Calculated properties

bare Cu(111) surface, bis(ethylcyclopentadienyl)ruthenium adsorbed on a full inhibitor layer of butyl(dimethylamino)dimethylsilane (bound by SiMe2(nBu)(NMe2) → SiC8H20N* + ½ H2; 1.3 per nm²), less one molecule per cell,, 1.48 nm² cell by optB88-vdW//r2SCAN+rVV10 (remark: not checked against measurements) → molecular E_ads, negative for exothermic adsorption -1.23 eV
amorphous HfO2 with 6.7 OH per nm², tris(cyclopentadienyl)lanthanum adsorbed on a full inhibitor layer of butanethiol (bound by BuSH + OH* → C4H9S* + H2O; 3.3 per nm²), 1.19 nm² cell by transition-state theory on HSE06-D3(BJ)//r2SCAN+rVV10 (remark: not checked against measurements; one patch of a glass that a learned potential made; with estimated vibrations) → Arrhenius activation energy of molecular desorption at 250 °C 1.21 eV, base-10 logarithm of the rate constant for desorption of the intact molecule in s⁻¹ at 150 °C 4.7, base-10 logarithm of the rate constant for desorption of the intact molecule in s⁻¹ at 250 °C 7.5, base-10 logarithm of the rate constant for desorption of the intact molecule in s⁻¹ at 350 °C 9.4
model Ru native oxide: disordered RuO₂ overlayer on Ru(0001), 3.8 OH per nm², reaction C2H3O2* + H2O → AcOH + OH* at a full inhibitor layer of acetic acid (bound by AcOH + OH* → C2H3O2* + H2O; 3.8 per nm²), 1.57 nm² cell by rev-vdW-DF2//r2SCAN+rVV10 (remark: r2SCAN+rVV10 missed its lab check on layers' densities and losses; its electronic state is in doubt; one patch of a glass that a learned potential made) → reaction energy between isolated reactants and isolated products, surface annealed 0.54 eV
bare W(110) surface, tris(dimethylamino)silane adsorbed on a full inhibitor layer of aniline (bound by aniline → C6H6N* + ½ H2; 2.7 per nm²), 1.48 nm² cell by rev-vdW-DF2//r2SCAN+rVV10 (remark: not checked against measurements) → molecular E_ads, negative for exothermic adsorption -0.73 eV
bare Ru(0001) surface, reaction Ru(tmm)(CO)3 → C7H5O3Ru* + H* (by C-H scission; Ru(tmm)(CO)3 = tricarbonyl(trimethylenemethane)ruthenium) at a full inhibitor layer of butylsilane (bound by SiH3(nBu) → SiC4H10* + H2; 6.3 per nm²), 1.57 nm² cell by optB88-vdW//r2SCAN+rVV10 (remark: not checked against measurements; a surface atom is drawn up, over an unknown barrier; from a constrained structure, not a true saddle; the reference layer relaxed to a lower form) → ΔE_TS (vs. separated reactants) 7.86 eV, activation energy from the adsorbed state 8.35 eV, inhibitor-induced shift in transition-state energy (inhibited minus uninhibited surface, each at its best site) 10.58 eV
amorphous WO₃ with an OH density of 4.1 nm⁻², as a model of native W oxide, reaction O-H* + Ru(EtCp)(dmpd) → O-Ru(dmpd)* + EtCpH (Ru(EtCp)(dmpd) = (2,4-dimethylpentadienyl)(ethylcyclopentadienyl)ruthenium), 1.46 nm² cell by HSE06-D3(BJ)//r2SCAN+rVV10 (remark: not checked against measurements; one patch of a glass that a learned potential made) → reaction energy from the separated reactants to the adsorbed products -0.47 eV, E(separated products) − E(separated reactants) 0.33 eV, E_des of the gaseous product 0.80 eV
clean TiN (100) facet, reaction [C6H6N]* + ZrCp(NMe2)3 → NMe2* + [C6H6N]Zr(C5H5)(NMe2)2* (ZrCp(NMe2)3 = (cyclopentadienyl)tris(dimethylamido)zirconium) at a full inhibitor layer of aniline (bound by aniline → C6H6N* + ½ H2; 4.5 per nm²), less one molecule per cell,, 1.78 nm² cell, gas at 10 Pa by transition-state theory on rev-vdW-DF2//r2SCAN+rVV10 (remark: not checked against measurements; a product has no bond to the surface, and might desorb; other bonds change too; with estimated vibrations) → log10 of the site-normalized net reaction rate in s⁻¹ at 150 °C, with competing channels neglected -27.9, log10 of the site-normalized net reaction rate in s⁻¹ at 250 °C, with competing channels neglected -24.0, log10 of the site-normalized net reaction rate in s⁻¹ at 350 °C, with competing channels neglected -21.2
α-cristobalite SiO2(101) with 4.9 OCH3 per nm², MoOCl4 adsorbed, 1.63 nm² cell, gas at 10 Pa by transition-state theory on r2SCAN+rVV10 (remark: not checked against measurements) → log10(θ) at adsorption-desorption equilibrium for the intact molecule, 250 °C, reactions ignored -7.2
amorphous MoO3 with 4.1 OH per nm² (a model of molybdenum's native oxide), reaction [C4H9O3P]H* + Ru(EtCp)2 → [C4H9O3P]Ru(EtCp)* + EtCpH (Ru(EtCp)2 = bis(ethylcyclopentadienyl)ruthenium) at a full inhibitor layer of butylphosphonic acid (bound by BuPO3H2 + OH* → PC4H10O3* + H2O; 3.4 per nm²), 1.46 nm² cell, gas at 10 Pa by transition-state theory on r2SCAN+rVV10 (remark: not checked against measurements; its electronic state is in doubt; may be too low, as electrons probably enter the slab's coarsely sampled conduction band; one patch of a glass that a learned potential made; with estimated vibrations) → Arrhenius parameter E_a for the rate constant from the adsorbed state at 250 °C 2.40 eV, log10(A / s⁻¹) for the reaction from the adsorbed state at 250 °C 13.9, log10 of the rate constant from the adsorbed state in s⁻¹ at 250 °C -9.2, log10 of the one-way (forward) rate per site in s⁻¹ at 250 °C, with no reverse reaction -18.1
Mo(110), with half a layer of O in threefold hollows (2×1), MoCl5 adsorbed on a full inhibitor layer of (dimethylamino)trimethylsilane (bound by SiMe3(NMe2) → SiC3H9* + C2H6N*; 1.1 per nm²), less one molecule per cell,, 1.82 nm² cell by transition-state theory on r2SCAN+rVV10 (remark: not checked against measurements; with estimated vibrations) → Arrhenius activation energy of molecular desorption at 400 °C 2.86 eV, log10 of the pre-exponential for desorption of the adsorbed molecule without reaction, in s⁻¹, at 400 °C 17.7, base-10 logarithm of the rate constant for desorption of the intact molecule in s⁻¹ at 250 °C -9.9, base-10 logarithm of the rate constant for desorption of the intact molecule in s⁻¹ at 400 °C -3.7, base-10 logarithm of the rate constant for desorption of the intact molecule in s⁻¹ at 550 °C 0.2
a-Si₂N₂O (NH₂: 1.7 nm⁻², OH: 3.4 nm⁻², NH: 3.4 nm⁻²), methoxo(methyl)bis(methylcyclopentadienyl)hafnium adsorbed, 1.18 nm² cell by transition-state theory on rev-vdW-DF2//r2SCAN+rVV10 (remark: not checked against measurements; one patch of a glass that a learned potential made; the slab has a lower form) → Arrhenius activation energy of molecular desorption at 250 °C 0.93 eV, base-10 logarithm of the rate constant for desorption of the intact molecule in s⁻¹ at 150 °C 7.8, base-10 logarithm of the rate constant for desorption of the intact molecule in s⁻¹ at 250 °C 9.9, base-10 logarithm of the rate constant for desorption of the intact molecule in s⁻¹ at 350 °C 11.3, base-10 logarithm of the rate constant for desorption of the intact molecule in s⁻¹ at 450 °C 12.3
amorphous Al₂O₃ with 7.2 OH per 100 Å² of surface, Mo(CO)6 adsorbed on a full inhibitor layer of trimethoxy(phenyl)silane (bound by SiPh(OMe)3 + H* → SiC8H11O2* + CH4O; 1.8 per nm²), less one molecule per cell,, 1.11 nm² cell by transition-state theory on ωB97M-V//r2SCAN+rVV10 (remark: not checked against measurements; one patch of a glass that a learned potential made; the slab has a lower form; with estimated vibrations) → Arrhenius activation energy of molecular desorption at 250 °C 0.82 eV, base-10 logarithm of the rate constant for desorption of the intact molecule in s⁻¹ at 150 °C 7.6, base-10 logarithm of the rate constant for desorption of the intact molecule in s⁻¹ at 250 °C 9.5, base-10 logarithm of the rate constant for desorption of the intact molecule in s⁻¹ at 350 °C 10.8
Si₀.₅Ge₀.₅(100)-(2×1) with the dangling bond of each dimer atom saturated by one H, reaction Si-H* + SiH3Cl → Si-Cl* + SiH4, 1.22 nm² cell by optB88-vdW//r2SCAN+rVV10 (remark: r2SCAN+rVV10 missed its lab check on barriers; one random arrangement of the alloy) → activation energy from the adsorbed state 1.59 eV, ΔE_TS (vs. separated reactants) 1.24 eV
H-terminated Si(110) (one H per top-layer Si atom), Ge2H6 adsorbed, 1.25 nm² cell by optB88-vdW//r2SCAN+rVV10 (remark: not checked against measurements) → molecular E_ads, negative for exothermic adsorption -0.35 eV
bare Mo(110) vs. GaN(0001) with θ(OH) = 0.75 and θ(H₂O) = 0.25 per top Ga atom, initial uptake of Mo(CO)6 with no inhibitor, precursor at 10 Pa by transition-state theory on r2SCAN+rVV10 (no better than guessing on published processes) (remark: this method missed its lab check on sticking probabilities; first steps on ideal surfaces, not a film's selectivity; the slab has a lower form; this approach missed its lab check on selectivity; uptake on Mo(110) may be too high) → log10 uptake rate on Mo(110) minus log10 uptake rate on GaN at 150 °C 16.0, log10 uptake rate on Mo(110) minus log10 uptake rate on GaN at 250 °C 13.7, log10 uptake rate on Mo(110) minus log10 uptake rate on GaN at 350 °C 12.1
amorphous Si₃N₄, surface groups: 4.3 NH₂/nm² + 4.3 NH/nm², reaction C2H2N3* + H2O → triazole + OH* at a full inhibitor layer of 1,2,4-triazole (bound by triazole + NH2* → C2H2N3* + NH3; 3.4 per nm²), 1.16 nm² cell, gas at 10 Pa by transition-state theory on HSE06-D3(BJ)//r2SCAN+rVV10 (remark: r2SCAN+rVV10 missed its lab check on layers' densities and losses; a higher saddle may lie on the way; a lower path may exist; its edge-sharing tetrahedra may be unusually reactive; one patch of a glass that a learned potential made; the slab has a lower form) → Arrhenius parameter E_a for the rate constant from the adsorbed state at 250 °C 2.34 eV, log10 of the rate constant from the adsorbed state in s⁻¹ at 250 °C -10.5, log10 of the rate constant of the reverse reaction in s⁻¹ at 250 °C -16.6, log10 of the reaction probability per surface collision at 250 °C -21.6
Co native oxide surface model: wurtzite CoO(0001), 5.7 OH/nm², all bridging, reaction O-H* + Hf(NMe2)4 → O-Hf(NMe2)3* + HNMe2 (Hf(NMe2)4 = tetrakis(dimethylamido)hafnium) at a full inhibitor layer of bis(dimethylamino)dimethylsilane (bound by SiMe2(NMe2)2 + H* → SiC4H12N* + C2H7N; 2.8 per nm²), less one molecule per cell,, 1.40 nm² cell, gas at 10 Pa by transition-state theory on HSE06-D3(BJ)//r2SCAN+rVV10 (remark: not checked against measurements; from a constrained structure, not a true saddle; with estimated vibrations) → Arrhenius parameter E_a for the rate constant from the adsorbed state at 250 °C 0.64 eV, log10 of the rate constant from the adsorbed state in s⁻¹ at 250 °C 3.7, log10 of the rate constant of the reverse reaction in s⁻¹ at 250 °C 12.1, log10 of the reaction probability per surface collision at 250 °C -8.3
fully H-covered 4H-SiC(0001) with one adatom on each top Si site, reaction Si-H* + Hf(OtBu)4 → Si-OtBu* + HfH(OtBu)3 (Hf(OtBu)4 = tetrakis(tert-butoxo)hafnium), 1.56 nm² cell, gas at 10 Pa by transition-state theory on optB88-vdW//r2SCAN+rVV10 (remark: r2SCAN+rVV10 missed its lab check on sticking probabilities; a lower path may exist; on the hexagonally stacked one of this polytype's two terraces; with estimated vibrations) → log10 of the rate constant from the adsorbed state in s⁻¹ at 250 °C -19.0